DFT results

Task: estimate the r2SCAN+rVV10 result for AlEt3 adsorbed on bare hexagonal La2O3(0001) (coverage 0.83 per nm², intact).
Answer: shortest bond from adsorbate Al to surface O 1.82 Å and largest Δr(Al–C) upon adsorption 0.052 Å